[PBEsol] wurtzite Al0.75Sc0.25N with Mg on 12.5% of the cation sites and compensating vacancies on 4.17% of the N sites, stress-free, one quasi-random Al30Sc12Mg6N46 cell, single domain (remark: the same calculation in r2SCAN+rVV10 missed its lab check): 33 component of the piezoelectric strain tensor d = 31.9 pm/V, 31 component of the piezoelectric strain tensor d = -11.0 pm/V, 15 component of the piezoelectric strain tensor d = -2.8 pm/V, piezoelectric strain coefficient d33,f of a laterally clamped film, along c = 16.62 pm/V
[r2SCAN+rVV10] wurtzite AlN alloyed with Mg and Ti at 12.5% and 12.5% of the cation sites, respectively, zero pressure, one Al₃₆Mg₆Ti₆N₄₈ SQS, single-domain state (remark: this method missed its lab check): 33 component of the piezoelectric strain tensor d = 10.4 pm/V, 31 component of the piezoelectric strain tensor d = -3.8 pm/V, 15 component of the piezoelectric strain tensor d = -2.2 pm/V, piezoelectric strain coefficient d33,f of a laterally clamped film, along c = 7.14 pm/V
[HSE06] polar orthorhombic (Pca21) HfO2 with Ce on 9.38% of the cation sites, stress-free, one quasi-random Hf29Ce3O64 cell, single domain, axis 1 the long one and 3 along the polarization as counted from fluorite (remark: not checked against measurements): 33 component of the piezoelectric strain tensor d = -2.0 pm/V, 31 component of the piezoelectric strain tensor d = -4.0 pm/V, 32 component of the piezoelectric strain tensor d = -1.3 pm/V, 15 component of the piezoelectric strain tensor d = -3.5 pm/V, 24 component of the piezoelectric strain tensor d = 5.9 pm/V, piezoelectric strain coefficient d33,f of a laterally clamped film, along c = -3.51 pm/V
[r²SCAN] polar Pca2₁ Hf₀.₅Zr₀.₅O₂ containing Yb on 12.5% of cation sites together with compensating O-site vacancies on 3.12% of O sites, zero external stress, one Hf₁₄Zr₁₄Yb₄O₆₂ SQS supercell, one domain, index 1 for the long axis and 3 for the polar axis, pointing along P relative to fluorite (remark: not checked against measurements; functionals disagree widely): 33 component of the piezoelectric strain tensor d = -0.5 pm/V, piezoelectric strain coefficient d33,f of a laterally clamped film, along c = -1.12 pm/V
[r²SCAN] wz-GaN with a cation-site Sc concentration of 66.7%, zero pressure, one Sc₃₂Ga₁₆N₄₈ SQS, single-domain state (remark: the same calculation in r2SCAN+rVV10 missed its lab check): 33 component of the piezoelectric strain tensor d = 73.5 pm/V, 31 component of the piezoelectric strain tensor d = -22.7 pm/V, 15 component of the piezoelectric strain tensor d = -0.3 pm/V, piezoelectric strain coefficient d33,f of a laterally clamped film, along c = 35.40 pm/V
[r²SCAN] wurtzite-type AlN containing Ge at 12.5% of cation sites and charge-balancing cation vacancies at 4.17% of cation sites, zero pressure, one Al₄₀Ge₆N₄₈ SQS, single-domain state (remark: the same calculation in r2SCAN+rVV10 missed its lab check): 33 component of the piezoelectric strain tensor d = 5.0 pm/V, 31 component of the piezoelectric strain tensor d = -2.0 pm/V, 15 component of the piezoelectric strain tensor d = -2.8 pm/V, piezoelectric strain coefficient d33,f of a laterally clamped film, along c = 3.96 pm/V
[PBEsol] wurtzite AlN with Ca on 6.25% of the cation sites and compensating vacancies on 2.08% of the N sites, stress-free, one quasi-random Al45Ca3N47 cell, single domain (remark: the same calculation in r2SCAN+rVV10 missed its lab check): 33 component of the piezoelectric strain tensor d = 11.2 pm/V, 31 component of the piezoelectric strain tensor d = -3.0 pm/V, 15 component of the piezoelectric strain tensor d = -3.8 pm/V, piezoelectric strain coefficient d33,f of a laterally clamped film, along c = 9.19 pm/V
[LDA] wurtzite Al₀.₇₅Sc₀.₂₅N alloyed with Ca and Si at 2.08% and 2.08% of the cation sites, respectively, zero pressure, one Al₃₄Sc₁₂SiCaN₄₈ SQS, single-domain state (remark: the same calculation in r2SCAN+rVV10 missed its lab check): 33 component of the piezoelectric strain tensor d = 17.9 pm/V, 31 component of the piezoelectric strain tensor d = -6.7 pm/V, 15 component of the piezoelectric strain tensor d = -3.4 pm/V, piezoelectric strain coefficient d33,f of a laterally clamped film, along c = 10.17 pm/V
[LDA] wurtzite AlN alloyed with Be and Ti at 8.33% and 8.33% of the cation sites, respectively, zero pressure, one Al₄₀Be₄Ti₄N₄₈ SQS, single-domain state (remark: the same calculation in r2SCAN+rVV10 missed its lab check): 33 component of the piezoelectric strain tensor d = 8.8 pm/V, 31 component of the piezoelectric strain tensor d = -3.3 pm/V, 15 component of the piezoelectric strain tensor d = -2.5 pm/V, piezoelectric strain coefficient d33,f of a laterally clamped film, along c = 6.25 pm/V
[LDA] La,P-codoped polar orthorhombic Hf₀.₅Zr₀.₅O₂ (Pca2₁) with 6.25% La and 6.25% P on the cation sites, zero external stress, one Hf₁₄Zr₁₄La₂P₂O₆₄ SQS supercell, one domain, index 1 for the long axis and 3 for the polar axis, pointing along P relative to fluorite (remark: not checked against measurements; the polar phase is strongly distorted; a more distorted form of the stress-free polar phase is lower; uncertain, as one strain is very soft; functionals disagree widely): 33 component of the piezoelectric strain tensor d = -4.0 pm/V
[HSE06] wz-AlN with a cation-site Y concentration of 50%, zero pressure, one Al₂₄Y₂₄N₄₈ SQS, single-domain state (remark: the same calculation in r2SCAN+rVV10 missed its lab check): 33 component of the piezoelectric strain tensor d = 34.7 pm/V, 31 component of the piezoelectric strain tensor d = -14.4 pm/V, 15 component of the piezoelectric strain tensor d = -3.2 pm/V, piezoelectric strain coefficient d33,f of a laterally clamped film, along c = 15.51 pm/V
[LDA] polar orthorhombic (Pca21) HfO₂ with Sr on 6.25% of the cation sites and compensating vacancies on 3.12% of the O sites, with the dopants filling adjacent cation planes in turn, normal to the polar phase's b axis, at zero stress, Hf₃₀Sr₂O₆₂ supercell without domain walls, tensor axes: 1 long axis, 3 along P (P = 0 in fluorite) (remark: not checked against measurements): 33 component of the piezoelectric strain tensor d = -1.7 pm/V, 31 component of the piezoelectric strain tensor d = -2.0 pm/V, 32 component of the piezoelectric strain tensor d = -2.0 pm/V, 15 component of the piezoelectric strain tensor d = -3.2 pm/V, 24 component of the piezoelectric strain tensor d = 6.1 pm/V, piezoelectric strain coefficient d33,f of a laterally clamped film, along c = -2.99 pm/V
[HSE06] Lu,Nb-codoped polar orthorhombic ZrO₂ (Pca2₁) with 12.5% Lu and 12.5% Nb on the cation sites, zero external stress, one Zr₂₄Lu₄Nb₄O₆₄ SQS supercell, one domain, index 1 for the long axis and 3 for the polar axis, pointing along P relative to fluorite (remark: not checked against measurements): 33 component of the piezoelectric strain tensor d = -2.2 pm/V, 31 component of the piezoelectric strain tensor d = -9.9 pm/V, 32 component of the piezoelectric strain tensor d = -2.9 pm/V, 15 component of the piezoelectric strain tensor d = -6.7 pm/V, 24 component of the piezoelectric strain tensor d = 8.4 pm/V, piezoelectric strain coefficient d33,f of a laterally clamped film, along c = -4.90 pm/V
[LDA] wz-GaN with a cation-site Y concentration of 25%, zero pressure, one Ga₃₆Y₁₂N₄₈ SQS, single-domain state (remark: the same calculation in r2SCAN+rVV10 missed its lab check): 33 component of the piezoelectric strain tensor d = 12.5 pm/V, 31 component of the piezoelectric strain tensor d = -5.5 pm/V, 15 component of the piezoelectric strain tensor d = -5.4 pm/V, piezoelectric strain coefficient d33,f of a laterally clamped film, along c = 7.14 pm/V
[PBEsol] wz-Al₀.₇₅Sc₀.₂₅N with a cation-site Ga concentration of 50%, zero pressure, one Ga₂₄Sc₁₂Al₁₂N₄₈ SQS, single-domain state (remark: the same calculation in r2SCAN+rVV10 missed its lab check): 33 component of the piezoelectric strain tensor d = 10.7 pm/V, 31 component of the piezoelectric strain tensor d = -4.3 pm/V, 15 component of the piezoelectric strain tensor d = -3.5 pm/V, piezoelectric strain coefficient d33,f of a laterally clamped film, along c = 6.67 pm/V
[r2SCAN+rVV10] ZrO₂ (polar orthorhombic, Pca2_1) with Ce on 12.5% of cation sites, dopants filling adjacent cation planes in turn, the planes perpendicular to the orthorhombic c axis of the polar phase, at zero stress, Zr₂₈Ce₄O₆₄ supercell without domain walls, tensor axes: 1 long axis, 3 along P (P = 0 in fluorite) (remark: not checked against measurements): 33 component of the piezoelectric strain tensor d = -3.2 pm/V, 31 component of the piezoelectric strain tensor d = -1.5 pm/V, 32 component of the piezoelectric strain tensor d = -3.9 pm/V, 15 component of the piezoelectric strain tensor d = -1.8 pm/V, 24 component of the piezoelectric strain tensor d = 8.6 pm/V, piezoelectric strain coefficient d33,f of a laterally clamped film, along c = -5.05 pm/V
[PBEsol] wurtzite Al0.67Sc0.33N with Zn on 4.17% of the cation sites and Hf on 4.17% of the cation sites, stress-free, one quasi-random Al28Sc16Hf2Zn2N48 cell, single domain (remark: the same calculation in r2SCAN+rVV10 missed its lab check): 33 component of the piezoelectric strain tensor d = 42.4 pm/V, 31 component of the piezoelectric strain tensor d = -15.0 pm/V, 15 component of the piezoelectric strain tensor d = -2.6 pm/V, piezoelectric strain coefficient d33,f of a laterally clamped film, along c = 17.89 pm/V
[HSE06] wurtzite Al0.83Sc0.17N with Gd on 12.5% of the cation sites, stress-free, one quasi-random Al34Sc8Gd6N48 cell, single domain (remark: the same calculation in r2SCAN+rVV10 missed its lab check): 33 component of the piezoelectric strain tensor d = 15.9 pm/V, 31 component of the piezoelectric strain tensor d = -6.2 pm/V, 15 component of the piezoelectric strain tensor d = -3.3 pm/V, piezoelectric strain coefficient d33,f of a laterally clamped film, along c = 9.25 pm/V
[LDA] Ca,Mo-codoped polar orthorhombic HfO₂ (Pca2₁) with 6.25% Ca and 6.25% Mo on the cation sites, zero external stress, one Hf₂₈Ca₂Mo₂O₆₄ SQS supercell, one domain, index 1 for the long axis and 3 for the polar axis, pointing along P relative to fluorite (remark: not checked against measurements): 33 component of the piezoelectric strain tensor d = -2.7 pm/V, 31 component of the piezoelectric strain tensor d = -2.5 pm/V, 32 component of the piezoelectric strain tensor d = -1.8 pm/V, 15 component of the piezoelectric strain tensor d = -1.9 pm/V, 24 component of the piezoelectric strain tensor d = 8.7 pm/V, piezoelectric strain coefficient d33,f of a laterally clamped film, along c = -4.19 pm/V
[r²SCAN] wz-Ga₀.₇₅Sc₀.₂₅N with a cation-site Y concentration of 8.33%, zero pressure, one Ga₃₂Sc₁₂Y₄N₄₈ SQS, single-domain state (remark: the same calculation in r2SCAN+rVV10 missed its lab check): 33 component of the piezoelectric strain tensor d = 13.6 pm/V, 31 component of the piezoelectric strain tensor d = -5.2 pm/V, 15 component of the piezoelectric strain tensor d = -3.6 pm/V, piezoelectric strain coefficient d33,f of a laterally clamped film, along c = 8.19 pm/V
[r2SCAN+rVV10] hexagonal wurtzite Al₀.₆₇Sc₀.₃₃N having Be on 6.25% of its cation sites and compensating vacancies on 2.08% of its N sites, zero pressure, one Al₂₉Sc₁₆Be₃N₄₇ SQS, single-domain state (remark: this method missed its lab check): 33 component of the piezoelectric strain tensor d = 22.6 pm/V, 31 component of the piezoelectric strain tensor d = -8.1 pm/V, 15 component of the piezoelectric strain tensor d = -2.9 pm/V, piezoelectric strain coefficient d33,f of a laterally clamped film, along c = 13.05 pm/V
[HSE06] wurtzite ZnO alloyed with Na and Ga at 8.33% and 8.33% of the cation sites, respectively, zero pressure, one Zn₄₀Na₄Ga₄O₄₈ SQS, single-domain state (remark: the same calculation in r2SCAN+rVV10 missed its lab check): 33 component of the piezoelectric strain tensor d = 11.2 pm/V, 31 component of the piezoelectric strain tensor d = -5.1 pm/V, 15 component of the piezoelectric strain tensor d = -9.9 pm/V, piezoelectric strain coefficient d33,f of a laterally clamped film, along c = 6.10 pm/V
[r2SCAN+rVV10] wurtzite Al₀.₆₇Sc₀.₃₃N carrying Zn on the cation sublattice at 4.17% site occupancy and O on the anion sublattice at 4.17% site occupancy, zero pressure, one Al₃₀Sc₁₆Zn₂N₄₆O₂ SQS, single-domain state (remark: this method missed its lab check): 33 component of the piezoelectric strain tensor d = 28.8 pm/V, 31 component of the piezoelectric strain tensor d = -9.9 pm/V, 15 component of the piezoelectric strain tensor d = -2.3 pm/V, piezoelectric strain coefficient d33,f of a laterally clamped film, along c = 15.12 pm/V
[r²SCAN] In,Nb-codoped polar orthorhombic Hf₀.₅Zr₀.₅O₂ (Pca2₁) with 12.5% In and 12.5% Nb on the cation sites, zero external stress, one Hf₁₂Zr₁₂In₄Nb₄O₆₄ SQS supercell, one domain, index 1 for the long axis and 3 for the polar axis, pointing along P relative to fluorite (remark: not checked against measurements): 33 component of the piezoelectric strain tensor d = -2.2 pm/V, 31 component of the piezoelectric strain tensor d = -10.0 pm/V, 32 component of the piezoelectric strain tensor d = -1.8 pm/V, 15 component of the piezoelectric strain tensor d = -6.5 pm/V, 24 component of the piezoelectric strain tensor d = 7.9 pm/V, piezoelectric strain coefficient d33,f of a laterally clamped film, along c = -4.74 pm/V